First-principles data

According to r2SCAN, H interstitial near the amorphous Al2O3/amorphous In3GaZn2O8 interface (on the a-In3GaZn2O8 side, 5.3 Å from interface 1, bonds: 1 O at charge +1, 1 In and 1 Zn at charge -1) (remark: one site in one model; one charge is only metastable; the same calculation in HSE06 missed its lab check) has a transition level above valence band of amorphous In3GaZn2O8 (+1/-1) of 2.54 eV.

According to HSE06, an In vacancy with added H near the interface of amorphous HfO2 on amorphous In3GaZn2O8 (3.2 Å into the amorphous In3GaZn2O8 from interface 1) (remark: one site in one model; the glass itself may hold the carrier; this method missed its lab check) has a transition level above valence band of amorphous In3GaZn2O8 (0/-2) of 1.40 eV.